{"formula": "CdLa2P2Te", "sg": "#187", "xc": "DFT (PBE)", "formation energy [eV per atom]": -1.02}
{"formula": "Na4ReN2S", "sg": "#123", "xc": "DFT (PBEsol)", "volume [Å³ per atom]": 16.6}
{"formula": "Al4SbAs3", "sg": "P-43m", "case": "+0.75% biaxial strain in the (001) plane", "xc": "DFT (PBE)", "lowest optical phonon at the zone centre (negative if imaginary) [cm⁻¹]": 83.30}
{"formula": "CuSnO2", "case": "sheet, +0.8% uniaxial strain in its plane, at right angles to a shortest lattice vector", "xc": "DFT (PBEsol)", "energy relative to the unstrained cell [meV/atom]": 0.302, "uniaxial stress, positive in tension [N/m]": 0.474}
{"formula": "MnZnTe2", "sg": "#115", "case": "under biaxial strain of -1.5% in the (001) plane", "xc": "DFT (PBEsol)", "hole mass (harmonic mean over directions) [m_e]": 0.661, "largest spin moment on one atom [μB]": 3.987, "energy relative to the unstrained cell [meV/atom]": 1.872, "mean in-plane stress, positive in tension [GPa]": -0.691}
{"formula": "CdZnS2", "sg": "R3m", "xc": "DFT (LDA)", "energy relative to the P-6m2 structure [meV/atom]": -185.7}
{"formula": "RhAl4", "sg": "#166", "xc": "MACE-MPA-0 (machine-learned potential)", "volume [Å³ per atom]": 15.5}
{"formula": "VPtNi", "sg": "#44", "case": "uniaxially strained by +2% along [100]", "xc": "SCAN", "density of states within about 0.2 eV of the Fermi level [states/eV per atom]": 0.754, "mean Fermi velocity [10⁵ m/s]": 3.551}
{"formula": "MgGeNP", "sg": "#156", "case": "uniaxially strained by +1% along [11-20]", "xc": "LAK", "calculated smallest direct gap [eV]": 2.728}
{"formula": "ScBa2TaO6", "sg": "P4/mmm", "case": "P4/mmm order with 33% unlike pairs", "xc": "DFT (PBEsol)", "volume [Å³ per atom]": 13.8}
{"formula": "W3Mo5N8", "sg": "#156", "case": "under 2 GPa pressure", "xc": "MACE-MPA-0 (machine-learned potential)", "volume [Å³ per atom]": 9.9}
{"formula": "SnGe2SiO8", "sg": "P-1", "xc": "DFT (PBEsol)", "lattice constant a [Å]": 4.474, "lattice constant b [Å]": 5.302, "lattice constant c [Å]": 5.303, "density [g/cm³]": 6.023, "mean distance to the nearest neighbour [Å]": 1.844, "shortest distance from O to its first shell of neighbours [Å]": 1.786}
{"formula": "Pb2HfTiO6", "sg": "#123", "xc": "DFT (PBEsol)", "hole mass (harmonic mean over directions) [m_e]": 0.426}
{"formula": "Si5GeN8", "sg": "Pm", "case": "-1.5% biaxial strain in the (001) plane", "xc": "GFN1-xTB (tight binding)", "hole mass (harmonic mean over directions) [m_e]": 1.901, "energy relative to the unstrained cell [meV/atom]": 5.306, "mean in-plane stress, positive in tension [GPa]": -4.957}
{"formula": "GaAlO3", "sg": "#221", "xc": "MS2", "formation energy [eV per atom]": -1.71}
{"formula": "CuPt-ordered InGaSb2", "case": "uniaxially strained by -2% along [11-20]", "xc": "PET-OMat-S (machine-learned potential)", "remark": "without LO-TO splitting", "highest zone-center phonon frequency [cm⁻¹]": 195}
{"formula": "PdCo3", "sg": "#187", "xc": "DFT (PBE)", "density of states within about 0.2 eV of the Fermi level [states/eV per atom]": 1.044, "mean Fermi velocity [10⁵ m/s]": 2.917, "spin polarisation near the Fermi level [%]": -69.83, "largest spin moment on one atom [μB]": 1.774}
{"formula": "rock-salt TaC", "xc": "SevenNet-l3i5 (machine-learned potential)", "longitudinal speed of sound in a polycrystal [km/s]": 6.128, "transverse speed of sound in a polycrystal [km/s]": 3.317, "elastic Debye temperature [K]": 491.9, "measured": "Debye temperature 616 K (NaCl type, calorimetric)"}
{"formula": "CoNi3", "sg": "#65", "case": "+2% biaxial strain parallel to (001), zero out-of-plane strain", "xc": "vdW-DF-cx", "net magnetic moment [μB per atom]": 0.88, "measured": "unstrained Co0.25Ni0.75 (alloy, fcc, Fm-3m): saturation moment per atom 0.876 μB (298 K)"}
{"formula": "HfZrN", "sg": "#65", "xc": "DFT (PBE)", "remark": "without LO-TO splitting", "highest zone-center phonon frequency [cm⁻¹]": 544}
{"formula": "Ti2CrN3", "sg": "#164", "xc": "DFT (PBEsol)", "density of states within about 0.2 eV of the Fermi level [states/eV per atom]": 0.481, "spin polarisation near the Fermi level [%]": 15.37, "largest spin moment on one atom [μB]": 1.781}
{"formula": "wurtzite SiC", "case": "+2.4% strain along the [1-100] axis, no transverse cell relaxation", "xc": "PBEsol+D3", "energy relative to the unstrained cell [meV/atom]": 9.254, "uniaxial stress, positive in tension [GPa]": 11.67}
{"formula": "Ti2NbN3", "sg": "Pmmm", "case": "+0.75% shear strain between [001] and [010]", "xc": "DFT (r2SCAN)", "mean distance to the nearest neighbour [Å]": 2.137, "shortest distance from N to its first shell of neighbours [Å]": 2.098, "longest distance from N to its first shell of neighbours [Å]": 2.177}
{"formula": "W4VN5", "sg": "I4/m", "xc": "DFT (PBEsol)", "volume [Å³ per atom]": 9.9}